Calculated properties

According to ωB97M-V/SMD//B3LYP-D4 with no outer waters, the ligand exchange [Sr(H2O)9]²⁺ + C5H7O2⁻ ⇄ [Sr(C5H7O2)(H2O)6]⁺ + 3 H2O in aqueous medium (ligand, in any protonation state: acetylacetonate) (remark: this method missed its lab check; the method's mean absolute error on like measurements is 8.1 log units) has a log10 of the stability constant at 25 °C of 7.9 and a standard reaction Gibbs energy at 25 °C of -44.9 kJ/mol.

According to PBE0-D3(BJ)/SMD//B3LYP-D4 with 12 explicit outer waters, the equilibrium [CdF2(H2O)4](aq) + F⁻(aq) ⇌ [CdF3(H2O)3]⁻(aq) + H2O (remark: the same calculation in ωB97M-V/SMD missed its lab check; the method's mean absolute error on like measurements is 2.2 log units) has a log10 of the stability constant at 25 °C of 1.9.

According to PBE0-D3(BJ)/SMD//B3LYP-D4 with no outer waters, the reaction of [Zn(H2PO4)(H2O)5]⁺ with H2PO4⁻ in water yielding dissolved [Zn(H2PO4)2(H2O)3] plus 2 H2O (ligand, in any protonation state: phosphate) (remark: the same calculation in ωB97M-V/SMD missed its lab check; the method's mean absolute error on like measurements is 8.8 log units) has a log10 of the stability constant at 25 °C of 6.6.

At the r²SCAN-D4/SMD//B3LYP-D4 with 12 explicit outer waters level, the aqueous equilibrium [Ga(H2O)6]³⁺ + F⁻ ⇌ [GaF(H2O)5]²⁺ + H2O (remark: the same calculation in ωB97M-V/SMD missed its lab check; the method's mean absolute error on like measurements is 1.9 log units) shows a log10 of the stability constant at 25 °C of 6.7.

According to ωB97M-V/C-PCM//B3LYP-D4 with no outer waters, the aqueous equilibrium [Au(H2O)4]³⁺ + C2H7NO ⇌ [Au(C2H8NO)(OH)(H2O)2]³⁺ + H2O (ligand, in any protonation state: ethanolamine) (remark: the same calculation in ωB97M-V/SMD missed its lab check; a structure keeps a stray imaginary mode) has a log10 of the stability constant at 25 °C of 36.8.

According to DLPNO-CCSD(T)/CBS//B3LYP-D4 plus ωB97M-V/SMD solvation with no outer waters, the aqueous equilibrium [PbCl3]⁻ + Cl⁻ + H2O ⇌ [PbCl4(H2O)]²⁻ (remark: the same calculation in ωB97M-V/SMD missed its lab check; the method's mean absolute error on like measurements is 9.5 log units) has a log10 of the stability constant at 25 °C of -5.0.

At the PBE0-D3(BJ)/SMD//B3LYP-D4 with no outer waters level, the aqueous binding of C3H5NO2S²⁻ to [Cu(H2O)6]²⁺ yielding [Cu(C3H5NO2S)(H2O)3] + 3 H2O (ligand, in any protonation state: L-cysteinate) (remark: the same calculation in ωB97M-V/SMD missed its lab check; the method's mean absolute error on like measurements is 8.8 log units) shows a log10 of the stability constant at 25 °C of 36.8.

According to ωB97M-V/SMD//B3LYP-D4 with no outer waters, the aqueous equilibrium [Fe(H2O)6]³⁺ + C2H7NO ⇌ [Fe(C2H7NO)(H2O)5]³⁺ + H2O (ligand, in any protonation state: ethanolamine) (remark: this method missed its lab check; the method's mean absolute error on like measurements is 8.1 log units) has a log10 of the stability constant at 25 °C of 12.8 and a standard reaction Gibbs energy at 25 °C of -72.8 kJ/mol.

At the ωB97M-V/C-PCM//B3LYP-D4 with no outer waters level, the reaction of aqueous [Ca(H2O)9]2+ with F- to form [CaF(H2O)7]+ and 2 H2O (remark: the same calculation in ωB97M-V/SMD missed its lab check) shows a log10 of the stability constant at 25 °C of 14.9.

According to ωB97M-V/SMD//B3LYP-D4 with 12 explicit outer waters, the displacement of one H2O from aqueous [Ga(H2O)6]³⁺ by S2O3²⁻ to form [Ga(S2O3)(H2O)5]⁺ (ligand, in any protonation state: thiosulfate) (remark: this method missed its lab check; the method's mean absolute error on like measurements is 1.8 log units) has a log10 of the stability constant at 25 °C of -0.4 and a standard reaction Gibbs energy at 25 °C of 2.1 kJ/mol.

At the ωB97M-V/SMD//B3LYP-D4 with no outer waters level, the aqueous equilibrium [Zn(H2O)6]²⁺ + HS⁻ ⇌ [Zn(HS)(H2O)4]⁺ + 2 H2O (ligand, in any protonation state: sulfide) (remark: this method missed its lab check; the method's mean absolute error on like measurements is 8.1 log units) shows a log10 of the stability constant at 25 °C of 12.9 and a standard reaction Gibbs energy at 25 °C of -73.7 kJ/mol.

According to ωB97M-V/SMD//B3LYP-D4 with no outer waters, the aqueous equilibrium [Co(NH3)3(H2O)3]²⁺ + NH3 ⇌ [Co(NH3)4(H2O)2]²⁺ + H2O (remark: this method missed its lab check; the method's mean absolute error on like measurements is 8.1 log units) has a log10 of the stability constant at 25 °C of 4.1 and a standard reaction Gibbs energy at 25 °C of -23.5 kJ/mol.

According to PBE0-D3(BJ)/SMD//B3LYP-D4 with 12 explicit outer waters, the aqueous equilibrium [Au(H2O)2]⁺ + SO4²⁻ ⇌ [Au(SO4)(H2O)]⁻ + H2O (ligand, in any protonation state: sulfate) (remark: the same calculation in ωB97M-V/SMD missed its lab check; the method's mean absolute error on like measurements is 2.2 log units) has a log10 of the stability constant at 25 °C of 3.2.

At the r²SCAN-D4/SMD//B3LYP-D4 with no outer waters level, the aqueous equilibrium [Cu(C3H2O4)(H2O)2]⁻ + C3H2O4²⁻ ⇌ [Cu(C3H2O4)2(H2O)]³⁻ + H2O (ligand, in any protonation state: malonate) (remark: the same calculation in ωB97M-V/SMD missed its lab check; the method's mean absolute error on like measurements is 8.8 log units) shows a log10 of the stability constant at 25 °C of 4.9.

According to LC-ωPBE-D3(BJ)/SMD//B3LYP-D4 with no outer waters, the formation of [Pb(C6H4N3)(H2O)5]⁺ from [Pb(H2O)6]²⁺ and C6H4N3⁻ with release of H2O in aqueous solution (ligand, in any protonation state: benzotriazole) (remark: the same calculation in ωB97M-V/SMD missed its lab check; the method's mean absolute error on like measurements is 8.8 log units) has a log10 of the stability constant at 25 °C of 6.0.

According to PBE0-D3(BJ)/SMD//B3LYP-D4 with no outer waters, the aqueous ligand substitution [SbCl4(H2O)]⁻ + Cl⁻ → [SbCl5]²⁻ + H2O (remark: the same calculation in ωB97M-V/SMD missed its lab check; the method's mean absolute error on like measurements is 8.8 log units) has a log10 of the stability constant at 25 °C of 3.9.

At the r²SCAN-D4/SMD//B3LYP-D4 with no outer waters level, the reaction [Cu(C6H4O2)(H2O)2] + C6H4O2²⁻ ⇌ [Cu(C6H4O2)2]²⁻ + 2 H2O in aqueous solution (ligand, in any protonation state: catecholate) (remark: the same calculation in ωB97M-V/SMD missed its lab check; the method's mean absolute error on like measurements is 8.8 log units; a ligand is largely a radical, so the oxidation state is only formal) shows a log10 of the stability constant at 25 °C of 28.2.

At the LC-ωPBE-D3(BJ)/SMD//B3LYP-D4 with no outer waters level, the aqueous equilibrium [Ni(H2O)6]²⁺ + C2F3O2⁻ ⇌ [Ni(C2F3O2)(H2O)5]⁺ + H2O (ligand, in any protonation state: trifluoroacetate) (remark: the same calculation in ωB97M-V/SMD missed its lab check; the method's mean absolute error on like measurements is 8.8 log units) shows a log10 of the stability constant at 25 °C of 3.5.

At the ωB97M-V/C-PCM//B3LYP-D4 with no outer waters level, the aqueous equilibrium [Pt(H2O)4]²⁺ + C2H7NO ⇌ [Pt(C2H7NO)(H2O)2]²⁺ + 2 H2O (ligand, in any protonation state: ethanolamine) (remark: the same calculation in ωB97M-V/SMD missed its lab check) shows a log10 of the stability constant at 25 °C of 22.4.

At the PBE0-D3(BJ)/SMD//B3LYP-D4 with 12 explicit outer waters level, the aqueous equilibrium [Ce(H2O)9]⁴⁺ + C2H3O2⁻ ⇌ [Ce(C2H4O2)(OH)(H2O)7]³⁺ + H2O (ligand, in any protonation state: acetate) (remark: the same calculation in ωB97M-V/SMD missed its lab check; the method's mean absolute error on like measurements is 2.2 log units) shows a log10 of the stability constant at 25 °C of 6.7.

According to PBE0-D3(BJ)/SMD//B3LYP-D4 with 12 explicit outer waters, [Zn(H2O)6]²⁺ + F⁻ = [ZnF(H2O)5]⁺ + H2O in aqueous solution (remark: the same calculation in ωB97M-V/SMD missed its lab check; the method's mean absolute error on like measurements is 2.2 log units) has a log10 of the stability constant at 25 °C of 2.1.

According to ωB97M-V/C-PCM//B3LYP-D4 with no outer waters, the aqueous equilibrium [Cu(H2O)6]²⁺ + C3H6NO3⁻ ⇌ [Cu(C3H6NO3)(H2O)4]⁺ + 2 H2O (ligand, in any protonation state: L-serinate) (remark: the same calculation in ωB97M-V/SMD missed its lab check) has a log10 of the stability constant at 25 °C of 22.5.

At the ωB97M-V/C-PCM//B3LYP-D4 with no outer waters level, the aqueous equilibrium [Co(H2O)6]²⁺ + C10H12N2O8⁴⁻ ⇌ [Co(C10H12N2O8)(H2O)]²⁻ + 5 H2O (ligand, in any protonation state: ethylenediaminetetraacetate) (remark: the same calculation in ωB97M-V/SMD missed its lab check) shows a log10 of the stability constant at 25 °C of 54.8.

According to ωB97M-V/SMD//B3LYP-D4 with 12 explicit outer waters, [Ga(C3H4N2)(H2O)5]^3+ + C3H4N2 <=> [Ga(C3H4N2)2(H2O)4]^3+ + H2O (aqueous) (ligand, in any protonation state: pyrazole) (remark: this method missed its lab check; the method's mean absolute error on like measurements is 1.8 log units) has a log10 of the stability constant at 25 °C of 2.9 and a standard reaction Gibbs energy at 25 °C of -16.7 kJ/mol.

According to r²SCAN-D4/SMD//B3LYP-D4 with no outer waters, the aqueous equilibrium [Mg(H2O)6]²⁺ + NH2OH ⇌ [Mg(NH2OH)(H2O)5]²⁺ + H2O (ligand, in any protonation state: hydroxylamine) (remark: the same calculation in ωB97M-V/SMD missed its lab check; the method's mean absolute error on like measurements is 8.8 log units) has a log10 of the stability constant at 25 °C of -0.7.

According to PBE0-D3(BJ)/SMD//B3LYP-D4 with 12 explicit outer waters, the aqueous reaction of [Cu(NH3)(H2O)2]⁺ with NH3 to form [Cu(NH3)2]⁺ and 2 H2O (remark: the same calculation in ωB97M-V/SMD missed its lab check; the method's mean absolute error on like measurements is 2.2 log units) has a log10 of the stability constant at 25 °C of 5.8.

At the r²SCAN-D4/SMD//B3LYP-D4 with 12 explicit outer waters level, the aqueous equilibrium [Sn(NH3)4]²⁺ + NH3 ⇌ [Sn(NH3)5]²⁺ (remark: the same calculation in ωB97M-V/SMD missed its lab check; the method's mean absolute error on like measurements is 1.9 log units) shows a log10 of the stability constant at 25 °C of 1.8.

At the ωB97M-V/C-PCM//B3LYP-D4 with no outer waters level, the aqueous equilibrium [Ag(NH3)2]⁺ + NH3 ⇌ [Ag(NH3)3]⁺ (remark: the same calculation in ωB97M-V/SMD missed its lab check) shows a log10 of the stability constant at 25 °C of -0.5.

According to r²SCAN-D4/SMD//B3LYP-D4 with no outer waters, [Co(H2O)6]³⁺(aq) + HO2⁻(aq) ⇌ [Co(HO2)(H2O)5]²⁺(aq) + H2O (ligand, in any protonation state: peroxide) (remark: the same calculation in ωB97M-V/SMD missed its lab check; the method's mean absolute error on like measurements is 8.8 log units; a ligand is largely a radical, so the oxidation state is only formal) has a log10 of the stability constant at 25 °C of 32.8.

At the PBE0-D3(BJ)/SMD//B3LYP-D4 with no outer waters level, the aqueous binding of C2O4²⁻ to [Mn(H2O)6]²⁺ yielding [Mn(C2O4)(H2O)4] + 2 H2O (ligand, in any protonation state: oxalate) (remark: the same calculation in ωB97M-V/SMD missed its lab check; the method's mean absolute error on like measurements is 8.8 log units) shows a log10 of the stability constant at 25 °C of 12.9.

According to PBE0-D3(BJ)/SMD//B3LYP-D4 with 12 explicit outer waters, the reaction [Ru(H2O)6]³⁺ + C4H5NO4²⁻ ⇌ [Ru(C4H5NO4)(H2O)3]⁺ + 3 H2O in aqueous solution (ligand, in any protonation state: L-aspartate) (remark: the same calculation in ωB97M-V/SMD missed its lab check; the method's mean absolute error on like measurements is 2.2 log units) has a log10 of the stability constant at 25 °C of 23.5.

According to ωB97M-V/SMD//B3LYP-D4 with 12 explicit outer waters, ligand exchange in water ([Zn(NO3)(H2O)5]⁺ + NO3⁻ ⇄ [Zn(NO3)2(H2O)4] + H2O) (ligand, in any protonation state: nitrate) (remark: this method missed its lab check; the method's mean absolute error on like measurements is 1.8 log units) has a log10 of the stability constant at 25 °C of 1.5 and a standard reaction Gibbs energy at 25 °C of -8.6 kJ/mol.